magnesium scandium oxide Mg3Sc9O2 (space group P-3m1), nickel-on-magnesium substitution (site 1 of 2), 1 out of 6 by BEEF-vdW (remark: doubtful: it includes the strain energy of another functional's geometry) => substitution energy -0.07 eV
hafnium zirconium nitride HfZrN2 (space group P-6m2) by MACE-MPA-0 (machine-learned potential) => lowest optical phonon frequency at Γ (imaginary shown as negative) 149.3 cm^-1